RPBE on rescaled r2SCAN geometries predicts that the Mg-S pair (Mg on Cu's site and S on Cu's site) in Cu [Fm-3m] (108-site supercell) (remark: the same calculation in r2SCAN missed its lab check on indium's pairs in Cu and Ag) has a binding energy (of the most stable configuration found, positive if they attract) of 0.182 eV.